First-principles data

- sapphire (alumina), substitutional Ag impurity at the Al site (AgAl), charge -1, spin 1/2, about C1 symmetry, nucleus: O with 3 Al at 1.83 to 1.97 Å and 1 Ag at 2.17 Å, 2.17 Å from the atom with the most spin: r²SCAN on HSE06 geometries C_Q(¹⁷O) 2.20 MHz, Voronoi spin population of the atom 0.142 electrons
- ferroelectric orthorhombic hafnium oxide, substitutional La impurity at the Hf site complexed with a substitutional Ta impurity at the Hf site (LaHf–TaHf), charge -3, spin 1/2, about C1 symmetry, nucleus: O with 1 Ta at 2.05 Å, 2 Hf at 2.07 Å and 1 La at 2.57 Å, 2.05 Å from the atom with the most spin: PBEsol on HSE06 geometries (remark: the electron may be partly the host's own; the sign means little, as η is near 1) C_Q(¹⁷O) -1.23 MHz
- HfZrO4 (space group Pc), La on Zr's site next to W on Hf's site, polar orthorhombic phase, Hf and Zr in alternate (001) planes, charge -2, spin 3/2, about C1 symmetry, nucleus: O with 1 Hf at 2.03 Å and 2 Zr at 2.04 to 2.15 Å, 2.85 Å from the atom with the most spin: r²SCAN on HSE06 geometries (remark: the sign means little, as η is near 1) C_Q(¹⁷O) 0.92 MHz
- monoclinic zirconia (space group P21/c), substitutional Ti impurity at the Zr site complexed with the O self-interstitial (Ti_Zr–O_i), charge +1, spin 1/2, about C1 symmetry, nucleus: O with 2 Zr at 2.06 to 2.08 Å and 1 Ti at 2.10 Å, 3.2 Å from the atom with the most spin: HSE (remark: the sign means little, as η is near 1) C_Q(¹⁷O) -1.72 MHz, electric field gradient asymmetry parameter 0.99